Calculated properties

gaseous CoCl2(NH3) (name: amminedichlorocobalt) was studied in G0W0@ωB97X-D3(BJ)//ωB97X-D3(BJ) (remark: not checked against measurements), where its binding energy of occupied level 1, counted from the highest, with levels of like energy grouped equals 10.0 eV, its binding energy of occupied level 2, counted from the highest, with levels of like energy grouped equals 10.4 eV, its binding energy of occupied level 3, counted from the highest, with levels of like energy grouped equals 10.6 eV, its binding energy of occupied level 4, counted from the highest, with levels of like energy grouped equals 10.6 eV, its binding energy of occupied level 5, counted from the highest, with levels of like energy grouped equals 11.2 eV and its binding energy of occupied level 6, counted from the highest, with levels of like energy grouped equals 11.3 eV.
C at the Mg position in Mg₃CdTe₄ (P4̄3m, No. 215) (alloy with an ordered atomic arrangement) was studied in r²SCAN+rVV10 with HSE06 band edges (remark: a charge may not be stable), where its lowest thermodynamically stable charge state equals -3 e.
the reaction Rh(EtCp)(chd)* → Rh(cyclo[C(CHCH3)CHCHCHCH])(chd)* + H* on Rh(211) precovered with 7.9 NH per nm² (1.78 nm² cell, chd: 1,3-cyclohexadiene) was studied in optB88-vdW//rev-vdW-DF2 (remark: the same calculation in rev-vdW-DF2 missed its lab check on clean surfaces' barriers), where its forward activation barrier from the adsorbed reactant equals 1.45 eV and its transition-state level on the energy profile, with the gas-phase reactant as zero equals 0.26 eV.
Within r²SCAN+rVV10, an isolated O atom on unsupported monolayer MoS₂ (1H phase) with one upper-surface S vacancy (remark: bonds of the sheet break open; the guest pulls one of the sheet's atoms from its place; assumes that the spin changes freely) is found to have a zero-point correction to the barrier to pass through the sheet from where it lands (from above) of -0.02 eV.
the gas-phase formation of SiHF₃ and SiF(CH₃)₃ from SiF₄ and SiH(CH₃)₃ via ligand exchange was studied in ωB97M-V//ωB97X-D3(BJ), where its Eckart transmission coefficient for the highest-energy transition state at 100 °C equals 1, its Eckart transmission coefficient for the highest-energy transition state at 200 °C equals 1, its Eckart transmission coefficient for the highest-energy transition state at 300 °C equals 1 and its Eckart transmission coefficient for the highest-energy transition state at 400 °C equals 1.
F diffusion along the coincidence interface of Mo(110) with Si-terminated 3C-SiC(111) (6:5 supercell match, relative rotation 19.5°, with the strain (2.3% and 0.2%) applied to SiC) was studied in RPBE (remark: the same calculation in r2SCAN missed its lab check; an idealized interface), where its E(substitutional F) − E(most stable F state there) equals 0.13 eV and its energy difference between interstitial F and the most stable state of F there equals 0.00 eV.
interstitial hydrogen in amorphous indium tin zinc oxide (In:Sn:Zn = 4:1:1) (Δμ = 0 relative to ½H₂, EF = CBM, sample 2 with 150 atoms) was studied in DD-PBE0 (remark: a learned potential made the glass; not checked against measurements; includes a lasting rearrangement of the glass), where its formation energy of a hydroxyl with two nearby trapped electrons at the most stable site in charge state -1 equals 0.29 eV.
Mn diffusion along the coherent interface of Cu(111) with two sheets of h-BN (1:1 supercell match, relative rotation 0°, with the strain (0.7% and 0.7%) applied to BN) was studied in r²SCAN+rVV10 (remark: the same calculation in r2SCAN missed its lab check; an idealized interface), where its E(substitutional Mn) − E(most stable Mn state there) equals 0.00 eV, its relative stability of the Mn_Cu–V_Cu pair (energy above the most stable Mn state there) equals 0.95 eV and its excess energy of interstitial or interstitialcy Mn over the most favorable Mn state there equals 1.21 eV.
interstitial H in amorphous In-Si oxide (In:Si = 5:1) was studied in DD-PBE0 (remark: a learned potential made the glass; not checked against measurements), where its σ[ε(+1/-1)] over sites (q = -1: hydride only) equals 0.14 eV.
Al at the Hf position next to Al at the Zr position in HfZrO₄ (Pc, No. 7) (polar orthorhombic phase, Hf and Zr in alternate (001) planes, charge -1, spin 1/2, about C1 symmetry, nucleus: Hf with 7 O at 2.00 to 2.42 Å, 2.42 Å from the atom with the most spin) was studied in HSE06 hybrid DFT (remark: this charge is never the stable one), where its net unpaired spin inside the atomic Voronoi polyhedron equals -0.008 electrons and its atomic d spin population ρd (PAW sphere) equals -0.007 electrons.
Al on Ga's site next to a vacancy of O in beta-Ga2O3 (C2/m) (on the O site with 3 Ga neighbours at a mean 1.91 Å and the Ga site with 6 O neighbours at a mean 2.00 Å, net spin 1 μB at charge +1 and 0 μB at charge 0, in a metastable form at charge 0) was studied in r2SCAN meta-GGA (remark: one charge is never the lowest (negative U); the pair isn't bound at some charges; such energies were too low in their lab check), where its vertical photoionisation energy for electron release from charge state 0 equals 2.67 eV.
Within GGA-PBEsol, the band of the O-H stretch of weakly hydrogen-bonded OH bonded to Hf and Si (one mode per cell) at the reacting site after the step Ta-O-H* + HfCl4 → Ta-O-HfCl3* + HCl (earlier: TaCl5 binds at O-H and loses Cl as HCl, then H2O replaces the grafted group's Cl with OH, releasing HCl (four times)) on (101) surface of α-cristobalite SiO₂ with 4.9 Q³ silanols/nm² (simulation cell of 1.6 nm²) (remark: not checked against measurements; the product may have lower forms; rough, from few k-points) is found to have an infrared intensity per cell, sum of the two in-plane polarizations of 140 km/mol.
H_i near the interface of In₀.₅Ga₀.₅As grown pseudomorphically on InP(001) (distance 7.0 Å into InP from interface 1, bonding: 1 P at q = +1, 1 In at q = -1) was studied in TASK (remark: one site in one model; shallow levels aren't counted; its depth differs with its charge), where its stable defect charge at EF − EV = 0, with EV that of In₀.₅Ga₀.₅As equals 1 e and its stable charge state for the Fermi level at the In₀.₅Ga₀.₅As conduction band minimum equals -1 e.
A Si atom (bonded to 3 O at 1.56 to 1.59 Å; 4.1 Å from the defect's centre; 0.6 Å into the amorphous SiO2 from the interface) at an O vacancy with added S (charge +6; 2.8 Å into the amorphous InGaZnO4 from the interface) in a stack of amorphous SiO2 on amorphous InGaZnO4 was studied in r²SCAN ΔSCF on HSE06 geometries (remark: atoms' shifts narrowly missed their lab check; one small model of the interface; includes a wider rearrangement of the stack; an unsure alignment; atoms move off their sites; the passivant doesn't stay bonded at the defect; the frozen core made Si's shifts 12% too large in test molecules), where its Si 2p binding energy shift with respect to the same atom without the defect equals 1.80 eV.
SiI₂OCH(CH₂N(CH₃)₂)(CH₃)(ads) → dmap(ads) + SiI₂(ads) on NiSi(010) with Ni/Si termination (axes b < a < c) (dmap: 1-dimethylamino-2-propoxide) was studied in rev-vdW-DF2 (remark: the surface itself rearranges), where its stretched O-Si bond length in the TS geometry (bond breaking) equals 2.92 Å, its magnitude of the imaginary frequency at the transition state in the rigid-slab approximation equals 27 1/cm, its net QTAIM charge on the adsorbate in the transition state equals -0.78 e and its ZPE correction to the forward barrier equals 0.00 eV.
Within r2SCAN meta-GGA, interstitial N in Ti₂AlC (P6₃/mmc, No. 194) (most favorable position, N surrounded by 3 Al and 2 Ti atoms) is found to have a N LVM energy (lowest of 3 modes, fixed host) of 54 meV, a second-lowest of the three local vibrational mode energies of N (host atoms fixed) of 69 meV and a highest of the three localised-mode energies of nitrogen (frozen host) of 69 meV.